silicon-rich hydrogenated amorphous silicon nitride (SiN:H) with 13% H (modelled as Si52N56H16), reaction Si-H + HBr → Si-Br + H2 of one molecule with one Si-H bond, at one 1.48 Å bond picked as typical, with the attacked Si bonded to 1 H, 2 N and 1 Si, and the leaving H to 1 Si | r²SCAN+rVV10 (remark: the glass is a bond-switching model; the molecule is no longer intact at the start) | theoretical Eg(Γ) of the cell in the reactant complex 2.71 eV
organosilicate glass (SiCOH) with CH2 as a quarter of its bridges (modelled as Si32C16O48H32), reaction Si-C + CH3OH → Si-OCH3 + H-C of one molecule with one Si-C bond, at one 1.88 Å bond picked as typical, with the attacked Si bonded to 2 O and 2 C, and the leaving C to 2 H and 2 Si at angles of 107°, 108° and 118° to the bond | PBE0-D3(BJ) on r²SCAN+rVV10 geometries (remark: the glass is a bond-switching model) | theoretical band gap Eg at Γ of the pristine host (no molecule present) 7.13 eV | theoretical Eg(Γ) of the cell in the reactant complex 7.02 eV | theoretical Γ-point band gap of the cell at the transition state 6.87 eV | theoretical band gap Eg of the simulation cell (Γ point, product) 7.14 eV
amorphous LaAlO3, reaction La-O + CH3OH → La-OCH3 + H-O of one molecule with one La-O bond, at one 2.79 Å bond picked for a low transition state, with the attacked La bonded to 6 O, and the leaving O to 4 La at angles of 87°, 127° and 130° to the bond | PBE0-D3(BJ) on r²SCAN+rVV10 geometries (remark: a learned potential made the glass) | theoretical band gap Eg at Γ of the pristine host (no molecule present) 6.04 eV
amorphous-phase Ta3N5, reaction Ta-N + HBr → Ta-Br + H-N of one molecule with one Ta-N bond, for cleavage of one 1.93 Å bond selected for a low transition-state energy, where the attacked Ta has 6 N neighbors and the departing N has 2 Ta neighbors, with an Ta–N–Ta angle of 145° | PBE0-D3(BJ) on r²SCAN+rVV10 geometries (remark: a learned potential made the glass; the molecule falls apart with no barrier; the attacked bond doesn't fully break) | theoretical band gap Eg of the simulation cell (Γ point, product) 2.99 eV
amorphous-phase La2Si2O7, reaction Si-O + H2 → Si-H + H-O of one molecule with one Si-O bond, attack at Si with 4 O nearest neighbors, breaking a typical 1.61 Å bond to O, which has 1 Si and 2 La neighbors and bond angles of 100° and 143° with that bond | PBE0-D3(BJ) on r²SCAN+rVV10 geometries (remark: a learned potential made the glass; the attacked bond doesn't fully break) | theoretical Γ-point band gap of the cell at the transition state 5.80 eV | theoretical band gap Eg of the simulation cell (Γ point, product) 6.57 eV
organosilica glass (SiCOH) with equimolar CH3 and Si (model composition Si22C22O33H66), reaction Si-CH3 + H2S → Si-SH + CH4 of one molecule with one Si-CH3 bond, one bond chosen for a low TS, 1.84 Å long, coordination 3 O + 1 C at the attacked Si and 3 H + 1 Si at the leaving C, angles to the bond at that C 111°, 111°, 112° | r²SCAN+rVV10 (remark: the glass is a bond-switching model) | theoretical band gap Eg at Γ of the pristine host (no molecule present) 5.89 eV | theoretical Eg(Γ) of the cell in the reactant complex 5.36 eV | theoretical Γ-point band gap of the cell at the transition state 4.36 eV | theoretical band gap Eg of the simulation cell (Γ point, product) 5.28 eV
amorphous SiBCN with 8% H (modelled as Si28B24N54C8H10), reaction B-N + CH3OH → B-OCH3 + H-N of one molecule with one B-N bond, at one 1.44 Å bond picked as typical, with the attacked B bonded to 2 N and 1 C, and the leaving N to 2 B and 1 Si at angles of 117° and 121° to the bond | PBE0-D3(BJ) on r²SCAN+rVV10 geometries (remark: the glass is a bond-switching model; this glass's gap and easiest reactions may be those of defects) | theoretical band gap Eg at Γ of the pristine host (no molecule present) 3.94 eV | theoretical Eg(Γ) of the cell in the reactant complex 4.02 eV
Si28B6P4O75 model of BPSG with three B and two P for every 14 Si, reaction P=O + H2 → P(H)-OH of one molecule with one P=O bond, at one 1.46 Å bond picked for a low transition state, with the attacked P bonded to O at 1.46, O at 1.56, O at 1.57 and O at 1.58 Å, and the double bond's O to 1 P | PBE0-D3(BJ) on r²SCAN+rVV10 geometries (remark: the glass is a bond-switching model; the highest of 2 saddles) | theoretical Γ-point band gap of the cell at the transition state 7.11 eV
amorphous MgSiO3, reaction Mg-O + H2 → Mg-H + H-O of one molecule with one Mg-O bond, at one 1.99 Å bond picked as typical, with the attacked Mg bonded to 5 O, and the leaving O to 1 Si and 2 Mg at angles of 121° and 145° to the bond | PBE0-D3(BJ) on r²SCAN+rVV10 geometries (remark: a learned potential made the glass; the attacked bond doesn't fully break; a higher saddle may lie on the way) | theoretical Γ-point band gap of the cell at the transition state 5.28 eV
amorphous-phase SnO2, reaction Sn-O + H2 → Sn-H + H-O of one molecule with one Sn-O bond, one site selected for a low-lying transition state and product, d(Sn–O) = 1.93 Å, ∠Sn–O–Sn = 128°, attacked Sn with 5 O neighbors, leaving O with 2 Sn | PBE0-D3(BJ) on r²SCAN+rVV10 geometries (remark: a learned potential made the glass) | theoretical band gap Eg at Γ of the pristine host (no molecule present) 3.02 eV | theoretical Eg(Γ) of the cell in the reactant complex 3.13 eV
amorphous-phase Al2SiO5, reaction Al-O + HBr → Al-Br + H-O of one molecule with one Al-O bond, representative scissile bond of 1.91 Å, attacked Al center 6-fold coordinated by O, departing O 3-fold by Al, angled 95° and 164° from that bond | PBE0-D3(BJ) on r²SCAN+rVV10 geometries (remark: a learned potential made the glass; the molecule falls apart with no barrier) | theoretical band gap Eg of the simulation cell (Γ point, product) 6.17 eV
amorphous InGaZnO4, reaction Ga-O + CH3OH → Ga-OCH3 + H-O of one molecule with one Ga-O bond, at one 2.01 Å bond picked as typical, with the attacked Ga bonded to 5 O, and the leaving O to 2 Ga and 2 Zn at angles of 89°, 106° and 126° to the bond | PBE0-D3(BJ) on r²SCAN+rVV10 geometries (remark: a learned potential made the glass) | theoretical band gap Eg at Γ of the pristine host (no molecule present) 3.42 eV
H-containing amorphous SiOCN (11 at.% H, simulated as Si40O40N18C10H14), reaction Si-C + CH3OH → Si-OCH3 + H-C of one molecule with one Si-C bond, for one 1.98 Å Si–C bond giving a low transition state and a low product, where the attacked Si has 2 O, 1 N and 1 C nearest neighbours and the leaving C has 2 H and 2 Si at 97°, 109° and 140° to the bond | PBE0-D3(BJ) on r²SCAN+rVV10 geometries (remark: the glass is a bond-switching model) | theoretical band gap Eg at Γ of the pristine host (no molecule present) 6.46 eV | theoretical Eg(Γ) of the cell in the reactant complex 6.50 eV | theoretical Γ-point band gap of the cell at the transition state 5.98 eV | theoretical band gap Eg of the simulation cell (Γ point, product) 6.56 eV
amorphous-phase La2O3, reaction La-O + NH3 → La-NH2 + H-O of one molecule with one La-O bond, one La–O bond (2.55 Å, chosen for a low saddle-point energy), La under attack 6-fold coordinated by O, leaving O 4-fold by La at 89°, 94° and 122° to the bond | PBE0-D3(BJ) on r²SCAN+rVV10 geometries (remark: a learned potential made the glass) | theoretical band gap Eg at Γ of the pristine host (no molecule present) 5.65 eV | theoretical Eg(Γ) of the cell in the reactant complex 5.61 eV
low-k organosilicate glass (SiCOH) with a 1:3 CH3:Si ratio (Si30C10O55H30 supercell), reaction Si-CH3 + CH3OH → Si-OCH3 + CH4 of one molecule with one Si-CH3 bond, scission of a representative 1.84 Å bond, with 3 O and 1 C around the attacked silicon and 3 H and 1 Si around the leaving carbon, whose other bonds lie 109°, 111° and 112° from it | PBE0-D3(BJ) on r²SCAN+rVV10 geometries (remark: the glass is a bond-switching model) | theoretical band gap Eg at Γ of the pristine host (no molecule present) 7.95 eV | theoretical Eg(Γ) of the cell in the reactant complex 7.00 eV | theoretical Γ-point band gap of the cell at the transition state 6.62 eV | theoretical band gap Eg of the simulation cell (Γ point, product) 7.74 eV
Si32P4O74 model of phosphosilicate glass with one phosphorus atom per eight silicon atoms, reaction P-O + HBr → P-Br + H-O of one molecule with one P-O bond, local environment of one typical 1.55 Å bond: 4 O around the attacked P, 1 P and 1 Si around the departing O, with a 152° bond angle at the latter | PBE0-D3(BJ) on r²SCAN+rVV10 geometries (remark: the glass is a bond-switching model) | theoretical band gap Eg at Γ of the pristine host (no molecule present) 7.79 eV | theoretical Eg(Γ) of the cell in the reactant complex 6.40 eV | theoretical Γ-point band gap of the cell at the transition state 4.82 eV | theoretical band gap Eg of the simulation cell (Γ point, product) 7.34 eV
amorphous-phase ZnSnO3, reaction Zn-O + H2 → Zn-H + H-O of one molecule with one Zn-O bond, one site selected for a low-lying product, d(Zn–O) = 1.88 Å, ∠Zn–O–Zn = 97° and 101° involving this bond, attacked Zn with 4 O neighbors, leaving O with 3 Zn | PBE0-D3(BJ) on r²SCAN+rVV10 geometries (remark: a learned potential made the glass; reducing the cations instead may be far more favourable; the molecule falls apart with no barrier) | theoretical band gap Eg of the simulation cell (Γ point, product) 3.40 eV
a-BN (sp²), reaction B-N + H2S → B-SH + H-N of one molecule with one B-N bond, representative scissile bond of 1.51 Å, attacked B center 3-fold coordinated by N, departing N 3-fold by B, angled 102° and 125° from that bond | r²SCAN+rVV10 (remark: the glass is a bond-switching model; the highest of 3 saddles; a higher saddle may lie on the way) | theoretical Γ-point band gap of the cell at the transition state 2.59 eV
amorphous-phase Si2N2O, reaction Si-N + H2S → Si-SH + H-N of one molecule with one Si-N bond, one representative scissile bond of 1.69 Å making angles of 121° and 139° at N, first shells: 3 N and 1 O around the attacked Si, 3 Si around the leaving N | PBE0-D3(BJ) on r²SCAN+rVV10 geometries (remark: a learned potential made the glass) | theoretical band gap Eg at Γ of the pristine host (no molecule present) 5.38 eV | theoretical Eg(Γ) of the cell in the reactant complex 5.28 eV
amorphous-phase GeS2, reaction S-S + CH3OH → S-OCH3 + H-S of one molecule with one S-S bond, d(S–S) = 2.06 Å, site selected for a low-lying TS, attacked S (1 S + 1 Ge), leaving S (1 S + 1 Ge, at 93° to the bond) | PBE0-D3(BJ) on r²SCAN+rVV10 geometries (remark: a learned potential made the glass) | theoretical band gap Eg at Γ of the pristine host (no molecule present) 3.00 eV | theoretical Eg(Γ) of the cell in the reactant complex 3.01 eV | theoretical band gap Eg of the simulation cell (Γ point, product) 3.07 eV
amorphous-phase Ta2O5, reaction Ta-O + HBr → Ta-Br + H-O of one molecule with one Ta-O bond, at a typical Ta–O–Ta linkage of 135°, breaking bond 1.93 Å, target Ta bonded to 5 O, leaving O to 2 Ta | r²SCAN+rVV10 (remark: a learned potential made the glass; the molecule falls apart with next to no barrier; the attacked bond doesn't fully break) | theoretical band gap Eg of the simulation cell (Γ point, product) 3.39 eV
amorphous-phase TeO2, reaction Te-O + HF → Te-F + H-O of one molecule with one Te-O bond, for cleavage of one 1.89 Å bond selected for a low transition-state energy, where the attacked Te has 4 O neighbors and the departing O has 2 Te neighbors, with an Te–O–Te angle of 107° | PBE0-D3(BJ) on r²SCAN+rVV10 geometries (remark: a learned potential made the glass) | theoretical band gap Eg at Γ of the pristine host (no molecule present) 4.59 eV | theoretical Eg(Γ) of the cell in the reactant complex 4.55 eV | theoretical band gap Eg of the simulation cell (Γ point, product) 4.63 eV
amorphous SrTiO3, reaction Sr-O + HF → Sr-F + H-O of one molecule with one Sr-O bond, at one 2.66 Å bond picked for a low transition state, with the attacked Sr bonded to 7 O, and the leaving O to 1 Ti and 3 Sr at angles of 81°, 107° and 136° to the bond | r²SCAN+rVV10 (remark: a learned potential made the glass; the molecule falls apart with no barrier; the attacked bond doesn't fully break) | theoretical band gap Eg of the simulation cell (Γ point, product) 3.23 eV
amorphous-phase Zn2SiO4, reaction Si-O + HCl → Si-Cl + H-O of one molecule with one Si-O bond, attack at Si with 4 O nearest neighbors, breaking a typical 1.63 Å bond to O, which has 1 Si and 2 Zn neighbors and bond angles of 122° and 129° with that bond | r²SCAN+rVV10 (remark: a learned potential made the glass) | theoretical band gap Eg at Γ of the pristine host (no molecule present) 2.74 eV